First-principles data

formula	symmetry	system	theory	VBM depth below vacuum [eV]
FrKCl2	R-3m	(11-20) surface plane, film thickness 11.7 Å	PBEsol	5.53